{"formula": "methylated a-SiO2 slab modeling SiOCH, bearing 2.8 Si-CH3 groups and 1.4 OH groups per nm²", "case": "reaction O-H* + RuO4 → O-RuO3(OH)*, in-plane cell area 1.45 nm²", "xc": "r²SCAN+rVV10", "remark": "one patch of a glass that a learned potential made; the slab may have a lower form", "d_TS(H–O) of the bond formed in the reaction [Å]": 1.09, "d_TS(Ru–O) of the bond formed in the reaction [Å]": 2.24, "d_TS(O–H) of the bond cleaved in the reaction [Å]": 1.36, "lower limit of the transition-state imaginary frequency [cm-1]": 597}